Simulation summary

GeSi2O6 (P42/mnm, #136), (100)-oriented surface, against: GaAs; HSE06, as a correction to r²SCAN+rVV10 (remark: about 0.8 eV less on a face of like energy); ionisation energy by HSE06 9.62 eV; electron affinity by HSE06 3.67 eV
YHfTaO6 (P212121, #19), (201)-oriented surface, against: GaAs; HSE06, as a correction to r²SCAN (remark: about 0.8 eV more on a face of like energy); ionisation energy by HSE06 7.42 eV; electron affinity by HSE06 1.58 eV
AlP (aluminium phosphide) (Pbca, #61), (100)-oriented surface, against: water; HSE06, as a correction to r²SCAN+rVV10; ionisation energy by HSE06 6.08 eV; electron affinity by HSE06 3.34 eV
NiV2O6 (nickel metavanadate) (C2/m, #12), (20-1)-oriented surface; HSE06, as a correction to r²SCAN+U+rVV10; ionisation energy by HSE06 9.91 eV; electron affinity by HSE06 6.37 eV
HgV2O6 (mercury(II) metavanadate) (Ccce, #68), (010)-oriented surface; HSE06, as a correction to r²SCAN+rVV10; ionisation energy by HSE06 9.16 eV; electron affinity by HSE06 at the most stable face 6.72 eV
Pb2ThO4 (I4/mmm, #139), (001)-oriented surface, against: GaAs; HSE06, as a correction to r²SCAN+rVV10; ionisation energy by HSE06 4.74 eV; electron affinity by HSE06 1.89 eV
orthorhombic CaHfO3 (Pnma), (010) surface; HSE06, as a correction to r²SCAN (remark: from the mean of two faces 1.5 eV apart; about 1.2 eV more on a face of like energy); ionisation energy by HSE06 6.34 eV; electron affinity by HSE06 0.19 eV
HgBeO2 (I-42d, #122), (110)-oriented surface; HSE06, as a correction to r²SCAN+rVV10; ionisation energy by HSE06 6.66 eV; electron affinity by HSE06 5.30 eV
K7AsS2 (Pnma, #62), (210)-oriented surface; HSE06, as a correction to r²SCAN+rVV10; ionisation energy by HSE06 2.00 eV; electron affinity by HSE06 0.48 eV
Ba2Sr2ZnTiSb2O12 (R-3), (11-26) surface, against: water; HSE06, as a correction to r²SCAN+rVV10 (remark: about 1.1 eV less on a face of like energy); ionisation energy by HSE06 6.94 eV; electron affinity by HSE06 2.75 eV
YIrS3 (Cmcm, #63), (130)-oriented surface; HSE06, as a correction to r²SCAN; ionisation energy by HSE06 5.19 eV; electron affinity by HSE06 3.66 eV
Cu(BF4)F2 (P21/c), (100) surface; HSE06, as a correction to r²SCAN+rVV10; ionisation energy by HSE06 12.37 eV; electron affinity by HSE06 at the most stable face 9.82 eV
RbPb2I4Br (I4/mcm, #140), (001)-oriented surface; HSE06, as a correction to r²SCAN+rVV10 (remark: about 0.9 eV more on a face of like energy; the crystal distorts in a learned potential); ionisation energy by HSE06 5.51 eV; electron affinity by HSE06 2.43 eV
MgCdGe2N4 (Pc, #7), (010)-oriented surface, against: water; HSE06, as a correction to r²SCAN+rVV10; ionisation energy by HSE06 6.32 eV; electron affinity by HSE06 3.26 eV
CuNbMo2S6 (Pnma, #62), (100)-oriented surface, against: TiO2; HSE06, as a correction to r²SCAN+rVV10; ionisation energy by HSE06 4.54 eV; electron affinity by HSE06 3.56 eV
CsNaTe (P4/nmm), (001) surface; HSE06, as a correction to r²SCAN; ionisation energy by HSE06 3.28 eV; electron affinity by HSE06 0.34 eV
InBrCl2 (C2/c), (110) surface; HSE06, as a correction to r²SCAN+rVV10; ionisation energy by HSE06 8.65 eV; electron affinity by HSE06 at the most stable face 4.41 eV
MoF3 (Pm-3m), (310) surface; HSE06, as a correction to r²SCAN+U+rVV10 (remark: the crystal distorts in a learned potential); ionisation energy by HSE06 7.54 eV; electron affinity by HSE06 at the most stable face 3.46 eV
Rb2WS4 (rubidium tetrathiotungstate) (P21/m, #11), (10-1)-oriented surface, against: water; HSE06, as a correction to r²SCAN+rVV10; ionisation energy by HSE06 5.17 eV; electron affinity by HSE06 2.26 eV
Hg3ZnF4 (P21/c, #14), (100)-oriented surface; HSE06, as a correction to r²SCAN+rVV10; ionisation energy by HSE06 6.67 eV; electron affinity by HSE06 5.04 eV
ZnTi2O2(AsO4)2 (P21/c, #14), (100)-oriented surface, against: Si; HSE06, as a correction to r²SCAN+rVV10 (remark: about 0.4 eV less on a face of like energy); ionisation energy by HSE06 9.11 eV; electron affinity by HSE06 4.18 eV
BiSc2SbO8 (Imm2, #44), (010)-oriented surface; HSE06, as a correction to r²SCAN+rVV10 (remark: about 0.5 eV more on a face of like energy); ionisation energy by HSE06 8.63 eV; electron affinity by HSE06 6.81 eV
InNHF (Pmn21, #31), (120)-oriented surface; HSE06, as a correction to r²SCAN+rVV10 (remark: a learned potential puts a cut that couldn't be used 0.19 J/m² lower); ionisation energy by HSE06 7.09 eV; electron affinity by HSE06 at the most stable face 4.66 eV
Ba4Zr3TiO12 (Im-3m, #229), (100)-oriented surface; HSE06, as a correction to r²SCAN+rVV10 (remark: from the mean of two faces 2.2 eV apart); ionisation energy by HSE06 5.49 eV; electron affinity by HSE06 1.33 eV
Cs2AgCl3 (Pnma, #62), (012)-oriented surface, against: InP; HSE06, as a correction to r²SCAN+rVV10 (remark: about 0.5 eV more on a face of like energy); ionisation energy by HSE06 6.36 eV; electron affinity by HSE06 1.80 eV
BaSrBe4N4 (P4/mbm, #127), (001)-oriented surface; HSE06, as a correction to r²SCAN+rVV10; ionisation energy by HSE06 1.63 eV; electron affinity by HSE06 -0.98 eV
RbW3O7F5 (C2/m, #12), (100)-oriented surface; HSE06, as a correction to r²SCAN+rVV10; ionisation energy by HSE06 9.81 eV; electron affinity by HSE06 6.39 eV
Ba2CaMoO6 (I4/m), (001) surface, against: GaAs; HSE06, as a correction to r²SCAN+rVV10 (remark: from the mean of two faces 1.1 eV apart; about 1.1 eV more on a face of like energy); ionisation energy by HSE06 5.82 eV; electron affinity by HSE06 2.27 eV
Cs3LiMgGaAs3 (Aem2, #39), (100)-oriented surface; HSE06, as a correction to r²SCAN+rVV10; ionisation energy by HSE06 1.54 eV; electron affinity by HSE06 at the most stable face -0.01 eV
tetragonal sodium tetrahydroborate (P42/nmc, #137), (110)-oriented surface; HSE06, as a correction to r²SCAN+rVV10; ionisation energy by HSE06 7.84 eV; electron affinity by HSE06 0.25 eV
KMg4SbTe3 (P-3m1, #164), (01-12)-oriented surface; HSE06, as a correction to r²SCAN+rVV10; ionisation energy by HSE06 4.69 eV; electron affinity by HSE06 at the most stable face 2.93 eV
CuIn2SbF14 (P-1, #2), (001)-oriented surface; HSE06, as a correction to r²SCAN+rVV10; ionisation energy by HSE06 12.47 eV; electron affinity by HSE06 at the most stable face 9.63 eV